Simulation summary

formula	symmetry	functional	remark	result
CuAu-ordered Ga2PAs	-	PET-OMAD-S (machine-learned potential)	-	shear modulus (Hill average) 40.70 GPa; Young's modulus (Hill average) 102.7 GPa; elastic constant C11 134.9 GPa; elastic constant C12 27.62 GPa; elastic constant C13 53.24 GPa; elastic constant C33 106.4 GPa
LiMgAuSn	F-43m	PBEsol	-	theoretical band gap 0.0 eV
cubic Ir2MgO4	Fd-3m, cubic	PET-OMAD-S (machine-learned potential)	without LO-TO splitting	highest zone-center phonon 608 cm-1
PbZnSSe	Amm2	PET-OMat-S (machine-learned potential)	doubtful: it includes the strain energy of another functional's geometry	formation energy -0.3 eV/atom